PBEsol on rescaled r²SCAN geometries run on tetragonal TiAlN2 [#141], oxygen interstitial migration, resting state: O_N + kicked-out N (remark: not checked against measurements; by separate channels that join only at a higher energy) finished: Em in the (001) plane (w/o ZPE) = 2.47 eV, activation energy for migration in the (001) plane including r2SCAN zero-point energy = 2.46 eV
PBEsol on rescaled r²SCAN geometries run on TiSi2 [Fddd], B migration by the interstitial mechanism, with a the shortest axis and c the longest (remark: not checked against measurements; by separate channels that join only at a higher energy) finished: Em in the (001) plane (w/o ZPE) = 1.78 eV, activation energy for migration in the (001) plane including r2SCAN zero-point energy = 1.74 eV